Calculated properties

Task: estimate the r2SCAN meta-GGA result for an O atom (bonded to 1 In, 2 Ga and 1 Zn; 3.07 Å from the defect) at interstitial H (charge -1; as H on metal; nearest metals Zn at 1.6 Å, In at 2.3 Å, In at 2.6 Å, Ga at 3.4 Å and In at 3.6 Å) in amorphous 2:2:1 indium-gallium-zinc oxide (remark: such values missed their lab check; a learned potential made the glass; usually not the lowest form at this charge).
Answer: quadrupole coupling C_Q of ¹⁷O 3.14 MHz and field-gradient asymmetry η 0.77

Task: estimate the r2SCAN meta-GGA result for an O atom (neighbours Ga at 1.88 Å (which has 4 O), Ga at 1.89 Å (4 O), Ga at 2.01 Å (4 O); 2.16 Å from the defect) at an O vacancy holding one H (charge +1; as H on metal; the missing O was bonded to 2 In and 2 Ga; nearest metals Ga at 1.8 Å, In at 2.1 Å, Ga at 2.3 Å, In at 2.5 Å and In at 3.6 Å) in amorphous phase of InGaZnO<sub>4</sub> (270 K/ps quench) (remark: such values missed their lab check; a learned potential made the glass).
Answer: quadrupole coupling C_Q of ¹⁷O 5.72 MHz and field-gradient asymmetry η 0.38

Task: estimate the LAK on r²SCAN geometries result for an O atom (bonded to 1 In and 3 Zn; 3.97 Å from the defect) at an O vacancy holding one H (charge -1; as H on metal; the missing O was bonded to 1 In, 1 Ga and 2 Zn; nearest metals Zn at 1.6 Å, In at 1.6 Å, Zn at 2.1 Å, Zn at 2.4 Å and Ga at 2.9 Å) in amorphous In-Ga-Zn oxide (In:Ga:Zn = 1:1:4) (remark: such values missed their lab check; a learned potential made the glass; it may ionize in a larger cell; metals trap two of the electrons, and in HSE06 such forms are almost never as stable as charge +1).
Answer: quadrupole coupling C_Q of ¹⁷O 1.77 MHz

Task: estimate the r²SCAN with semicore states result for an O atom (bonded to 1 Ga and 2 Zn at 1.83 to 1.98 Å) in amorphous 1:1:2 indium-gallium-zinc oxide (quenched sample no. 2, free of defects) (remark: such values missed their lab check; a learned potential made the glass).
Answer: quadrupole coupling C_Q of ¹⁷O 4.18 MHz

Task: estimate the HSE06 on r²SCAN geometries result for an O atom (bonded to 2 In and 2 Zn; 2.95 Å from the defect) at an O vacancy holding one H (charge -1; as H on metal; the missing O was bonded to 2 In and 1 Zn; nearest metals Zn at 1.8 Å, In at 2.1 Å, In at 2.3 Å, In at 3.3 Å and In at 3.4 Å) in amorphous In-Ga-Zn oxide (In:Ga:Zn = 2:1:3) (remark: such values missed their lab check; a learned potential made the glass; metals trap two of the electrons, and in HSE06 such forms are almost never as stable as charge +1; includes a lasting rearrangement of the glass).
Answer: quadrupole coupling C_Q of ¹⁷O -2.03 MHz

Q: What does HSE06 on r²SCAN geometries give for an O atom (bonded to 1 In, 1 Ga and 1 Zn at 1.82 to 2.08 Å) in amorphous 3:1:2 indium-gallium-zinc oxide (quenched sample no. 3, free of defects) (remark: such values missed their lab check; a learned potential made the glass)?
A: The quadrupole coupling C_Q of ¹⁷O is 5.11 MHz.

Q: What does LAK on r²SCAN geometries give for an O atom (bonded to 3 Ga; 2.60 Å from the defect) at an O vacancy holding one H (charge +1; as H on metal; the missing O was bonded to 3 Ga; nearest metals Ga at 1.8 Å, Ga at 2.2 Å, Ga at 2.3 Å, Ga at 2.8 Å and Ga at 3.4 Å) in amorphous In-Ga oxide (In:Ga = 1:5) (remark: such values missed their lab check; a learned potential made the glass)?
A: The quadrupole coupling C_Q of ¹⁷O is 3.67 MHz.

Q: What does r²SCAN with semicore states give for an O atom (bonded to 4 Zn at 1.90 to 2.01 Å) in amorphous 4:2:3 indium-gallium-zinc oxide (quenched sample no. 1, free of defects) (remark: such values missed their lab check; a learned potential made the glass)?
A: The quadrupole coupling C_Q of ¹⁷O is -2.54 MHz.